Calculated properties

Calculations on K2Ti2O5 (C2/m) with r²SCAN yield a cell volume per atom of 16 Å^3/atom.